Simulation summary

1. Al₃Ga₂RuSc₃ (#189): r²SCAN formation enthalpy -0.74 eV atom⁻¹
2. ordered Hg₀.₇₅Zn₀.₂₅Te (#38), at 2 gigapascals: Stillinger-Weber (force field) (remark: without LO-TO splitting) ω_max(Γ) 264 cm^-1
3. Hg2Zn2S3Te (P3m1): r²SCAN+SOC calculated VBM–CBM gap 0.00 eV
4. CsCl-type InLa: BEEF-vdW average volume per atom 31.6 Å³ per atom
5. C₃CrTiW (#156): optB88-vdW near-Fermi-level density of states (DOS, window half-width ≈ 0.2 eV) 0.459 states/eV per atom, DOS spin polarization near EF 21.34 %, largest local magnetic moment (spin contribution) 1.895 μ_B
6. LiAgGa2S4 (I-42m), +2.4% biaxial strain in the (001) plane: HISS average volume per atom 20.9 Å³ per atom
7. bismuth oxytelluride (#139), +3% strain along the [001] axis, no transverse cell relaxation: PET-MAD-S 1.6 (machine-learned potential) (remark: without LO-TO splitting) ω_max(Γ) 390 cm^-1
8. Cd₂GeN₄Sn (#82), in the unit cell of Zn₂SnGeN₄: B3LYP lowest optical-branch frequency at the BZ center (negative for an imaginary mode) 102.8 cm^-1